First-principles data

With HSE06 at r2SCAN's lattice, we obtain for the vacancy–nitrogen complex (V_Ga–N_P) in 3C-GaP (C3v-symmetric defect, net charge -3) a mean distance from N to 3 Ga neighbours (for the defect's N, 64-site cell, one k-point) of 1.910 Å.